First-principles data

UCoSb2 (space group P4/nmm, tetragonal) by hybrid DFT (HSE06) (remark: not the ground state) => magnetic moment per atom 0.80 Bohr magnetons per atom
rutile molybdenum(IV) oxide (space group P42/mnm, tetragonal), +0.75% biaxial strain parallel to (110) by hybrid DFT (HSE06) => magnetic moment per atom 0.67 Bohr magnetons per atom